wurtzite AlN with La on 16.7% of the cation sites, stress-free, one quasi-random Al40La8N48 cell, uniform polarization reversal through the layered hexagonal structure; HSE06 on r²SCAN+rVV10 geometries (remark: not checked against measurements); polarization switching barrier 324.7 meV per formula unit